Compound	Symmetry	System	lab value	Method	Formation energy [eV/atom]
TiAs$_{2}$	Pnnm	-	-	DFT (r2SCAN)	-0.69
Cu2ZnO4	I41/amd	-	-	DFT (r2SCAN)	-0.90
Ca$_{13}$Rh$_{2}$	P$\bar{1}$	-	-	r2SCAN+rVV10	-0.15
BeSnSb$_{2}$	I$\bar{4}$2d	-	-	HSEsol	-0.04
SiTe	R$\bar{3}$m	-	-	r2SCAN+rVV10	0.05
LaPd$_{2}$Al$_{2}$	P4/nmm	-	-	r2SCAN+rVV10	-0.87
NaSbF$_{4}$	P2$_{1}$/c	-	-	r2SCAN+rVV10	-2.72
NiIn$_{8}$Ga$_{7}$Sb$_{16}$	Fmm2	-	-	r2SCAN+rVV10	-0.14
MnIr$_{8}$	I4/mmm	-	-	DFT (r2SCAN)	-0.10
Ga$_{2}$Ti$_{5}$N$_{3}$	R$\bar{3}$m	-	-	DFT (PBEsol)	-1.45
CuAlTeSe	Cc	-	-	hybrid DFT (HSE06)	-0.65
CuMgInTe$_{3}$	Cm	-	-	DFT (r2SCAN)	-0.57
YTa3N6	Pnma	-	-	DFT (LDA)	-1.50
NaCaAs	P4/nmm	-	-	r2SCAN+rVV10	-0.91
PbIn16Ge7Te32	I-4	-	-	HSEsol	-0.23
ScZr$_{4}$N	C2/c	-	-	DFT (r2SCAN)	-0.67
YBi16Mg7O48	Fmmm	no spin	-	r2SCANh	-1.40
TbMg$_{4}$O(BO$_{3}$)$_{3}$	Cm	-	-	PBE0	-2.86
Ti$_{8}$Rh$_{7}$Al$_{15}$	Imm2	-	-	DFT (r2SCAN)	-0.83
SrSc$_{2}$S$_{4}$	Pnma	-	-	DFT (r2SCAN)	-2.32
Th2Pd2Au	P4/mbm	-	-	DFT (r2SCAN)	-0.83
BiScTe$_{3}$	R3m	-	-	hybrid DFT (HSE06)	-0.83
BiInTe	Pnma	-	-	vdW-DF-cx	-0.18
Cs$_{4}$SrBr$_{6}$	R$\bar{3}$c	-	-	r2SCAN+rVV10	-2.16
Ti$_{2}$GeO$_{6}$	P$\bar{3}$1m	-	-	DFT (r2SCAN)	-2.69
Y$_{15}$WPt$_{16}$P$_{16}$	Fmm2	nonmagnetic calculation	-	DFT (r2SCAN)	-1.40
YBiTe$_{3}$	R3m	-	-	HSE06+D3	-0.95
cubic Pd3SmS4	Pm-3n	-	-	DFT (r2SCAN)	-1.07
In$_{7}$SnV$_{8}$O$_{28}$	C2	-	-	r2SCAN+U	-2.18
InSe	I4/mmm	-	InSe (phase not stated): formation enthalpy -118 kJ/mol, or -0.6115 eV/atom (298.15 K)	r2SCAN+rVV10	-0.61
Y$_{2}$ZrN$_{3}$	P$\bar{3}$m1	-	-	DFT (r2SCAN)	-1.97
LaCu$_{4}$Zn$_{2}$	Pnma	-	-	r2SCAN+rVV10	-0.20